Calculated properties

[r²SCAN molecular dynamics] hydrogen-terminated silicon (100)-(2×1) with singly capped dimer atoms and 1.7 × 10¹⁴ cm⁻² of chlorine in place of hydrogen, recoil ejection of SiCl from the surface, single trajectory, recoil energy 10.16 eV, whole SiCl group kicked along the outward surface normal, 3 Si–Si bonds to the surface, group's Si atom 1.95 Å below the topmost atom, 1.18 nm² cell, 0 K: maximum atomic displacement in the slab as the SiCl clears the surface = 1.31 angstrom
[r²SCAN molecular dynamics] initially clean Cu(111) with 6.1 F atoms added per nm², recoil ejection of CuF from the surface, whole CuF group kicked away from the surface along its normal, ligands shared with neighbours included, 9 Cu-Cu and 2 F-Cu surface bonds, Cu 1.44 Å below the topmost atom, 0.66 nm² slab cell at 0 K, single trajectory, 5.356 eV recoil (remark: may be off, as the trajectory didn't conserve energy well): maximum atomic displacement in the slab as the CuF clears the surface = 2.01 angstrom
[r²SCAN molecular dynamics] 2×1 reconstructed Si0.5Ge0.5(100) surface, each dimer atom bearing one H, with O added at a density of 19.6 per square nanometre, recoil ejection of OH from the surface, 7.25 eV center-of-mass recoil of OH along the outward normal, with its O atom 1.43 Å below the highest atom and 1 O-Si bond to the substrate, cell area 1.22 nm², T = 0 K, one trajectory: maximum atomic displacement in the slab as the OH clears the surface = 0.79 angstrom